DFT results

Compound; Symmetry; Functional; Resistivity times mean free path [10⁻¹⁶ Ω m²]; Resistivity times mean free path, along the best axis [10⁻¹⁶ Ω m²]; Resistivity times mean free path, along the worst axis [10⁻¹⁶ Ω m²]; Spin polarisation of the current, negative for the minority spin [%]
ZrZn; Pm-3m, cubic; r2SCAN meta-GGA; 59.1; 59.1; 59.1; 0.00